Q: What does PBEsol give for Pu₄As₃P in Pm3̄m, No. 221?
A: The mixing energy relative to PuAs and PuP in the Fm3̄m structure is 11.27 meV atom⁻¹, the Poisson's ratio ν_H in the Hill approximation is 0.249, the polycrystalline longitudinal elastic wave velocity v_l is 3.728 km/s, the transverse elastic wave velocity in the polycrystal is 2.155 km/s and the Debye characteristic temperature from elastic data is 249.1 K.